DFT results

When ordered K2Na2OI0.5Cl1.5 (space group Amm2) is calculated with MACE-MPA-0 (machine-learned potential) (remark: doubtful: the cell and its end members may not have kept one structure), the excess enthalpy over a mechanical mixture of I4/mmm K2Na2OI2 and I4/mmm K2Na2OCl2 is 7.857 meV/atom.